Simulation summary

r2SCAN+rVV10 gives Rb<sub>4</sub>Na<sub>2</sub>Zn<sub>2</sub>O<sub>5</sub> [C2/m] an atomic volume of 18.6 A^3/atom.

r2SCAN+rVV10 predicts that NaCaBe<sub>4</sub>As<sub>4</sub> [Cmmm] has an atomic volume of 17.1 A^3/atom.

HSE06 hybrid DFT gives Ruddlesden–Popper Ba<sub>3</sub>Sn<sub>2</sub>O<sub>7</sub> an atomic volume of 15.4 A^3/atom.

GGA-PBEsol gives TiPt<sub>5</sub>Si [P4/mmm] an atomic volume of 15.0 A^3/atom.

r2SCAN+rVV10 predicts that K<sub>4</sub>Hg<sub>3</sub>Sn<sub>3</sub>F<sub>18</sub> [P-3] has an atomic volume of 16.7 A^3/atom.

r2SCAN meta-GGA gives MgPtSn [P6<sub>3</sub>mc] an atomic volume of 20.0 A^3/atom.

r2SCAN meta-GGA predicts that NaTaTeS [R3m] has an atomic volume of 21.1 A^3/atom.

r2SCAN meta-GGA gives Sc<sub>3</sub>Al<sub>2</sub>C<sub>2</sub>PO<sub>2</sub> [R-3m] an atomic volume of 12.8 A^3/atom.